{"formula": "dinickel silicide (Ni2Si)", "sg": "Pnma", "case": "Ar at an interstitial site, most stable site, Ar takes a site of Si and pushes that atom out, Ar next to 9 Ni and 1 Si, host Si/Ni displaced off the lattice sites", "xc": "DFT (r2SCAN)", "Ar Bader charge [e]": -0.18, "Bader atomic volume of argon [Å3]": 13.7}